First-principles data

Task: estimate the DFT (PBEsol) result for a marcasite-type iron diphosphide(010) slab (slab thickness = 11.2 Å) (remark: doubtful).
Answer: E_surf 2.06 J/m2

Q: What does PET-MAD-S 1.6 (machine-learned potential) give for a TaReSi4(100) slab [C2/m] (slab thickness = 7.9 Å)?
A: The E_surf is 1.72 J/m2.

Task: estimate the PBEsol+D3(BJ) result for an ultrathin sheet of antimony triselenide (Sb2Se3) [Pnma] (thickness 1 layer).
Answer: E_vac − E_CBM 4.46 eV
When Sb2Se3 (Pnma) is measured, the electron affinity is 4.15 eV.

Q: What does DFT (LDA) give for an ultrathin sheet of Ta2PdSe6 [C2/m] (2 layers thick)?
A: The near-Fermi-level density of states (DOS, window half-width ≈ 0.2 eV) is 0.144 states/eV per atom.

Task: estimate the DFT (LDA) result for a KZn2Ga2(100) slab [P4/nmm] (slab thickness = 8.9 Å).
Answer: E_surf 0.78 J/m2

Q: What does DFT (PBEsol) give for an AlV(11-20) slab [P-6m2] (slab thickness = 4.1 Å)?
A: The workfunction is 4.11 eV.

Task: estimate the DFT (PBEsol) result for MnAuZn2 [P4/mmm].
Answer: near-Fermi-level density of states (DOS, window half-width ≈ 0.2 eV) 0.446 states/eV per atom, average Fermi velocity 5.467 10⁵ m/s, electron spin polarization in an energy window around E_F -36.77 %, G_VRH 45.82 GPa, VRH-averaged elastic modulus E 123.7 GPa and elastic stiffness c11 227.4 GPa

Task: estimate the PET-OMat-S (machine-learned potential) result for In3AsSbP [Cmc21].
Answer: formation energy 0.00 eV atom⁻¹

Q: What does DFT (PBE) give for GeCSi6 [Cm]?
A: The cell volume per atom is 18.1 Å³/atom.

Q: What does DFT (r2SCAN) give for an In atom occupying a Pt lattice site (In_Pt) in a sheet of platinum ditelluride (PtTe2) (dopant: In, 25%)?
A: The workfunction is 5.04 eV.

Task: estimate the DFT (r2SCAN) result for Hf3ZrO8 [I-42m].
Answer: calculated widest gap in the density of states around E_F 5.035 eV and calculated gap between the highest occupied and lowest unoccupied levels 5.035 eV

Task: estimate the DFT (r2SCAN) result for RbAgB2F8 [Amm2].
Answer: highest Γ-point phonon frequency of the simulation cell 1079 cm⁻¹

Task: estimate the optB86b-vdW result for a rock salt rubidium hydride(110) slab [Fm-3m] (slab thickness = 4.2 Å).
Answer: ionization potential 3.39 eV

Q: What does hybrid DFT (HSE06) give for diindium pentatelluride (In2Te5) [I4/m]?
A: The calculated band-gap energy is 1.47 eV.

Task: estimate the DFT (r2SCAN) result for a PdAg3(11-20) slab [P-6m2] (slab thickness = 5.6 Å).
Answer: mean NN distance 2.746 angstrom, distance between the top and bottom atomic planes of the slab 4.146 angstrom and shortest nearest-neighbor distance 2.704 angstrom

Q: What does PBE+D3(BJ) give for an ultrathin sheet of In2SeS [P63mc] (3 layers thick) (remark: doubtful)?
A: The E_vac − E_CBM is 5.01 eV.